First-principles data

We ran SevenNet-0 (machine-learned potential) on a neutral Li-on-Ti antisite in 3R-LiTiS2 (space group R-3m) (52-atom cell, from the pure elements) and found that its energy of formation is 0.9 eV. When Ag12Sn2BiSb (space group I4/mmm) is calculated with mBEEF, the V/N is 19 A^3/atom. When a (101)-oriented film of Ti4PtZn (about 9 Å thick) is calculated with HSE06, the calculated Eg is 0.0 eV. When Sc3RuGa3Ge2 (space group P31m) is calculated with OFR2, the density of states N(E) averaged over approximately EF ± 0.4 eV is 0.291 states/eV per atom.